First-principles data

C_Si near the interface of SiO<sub>2</sub> with the polar (0001) and (000-1) faces of 4H-SiC (4H-SiC(0001)/a-SiO<sub>2</sub>, Si face, interface 1, 2.1 Å into a-SiO<sub>2</sub>, site coordinated by 4 O) was studied in DFT-r2SCAN (remark: one site in one model; one charge is only metastable; includes a wider rearrangement of the stack; the same calculation in HSE06 missed its lab check), where its transition level above valence band of 4H-SiC (+1/0) equals -1.57 eV.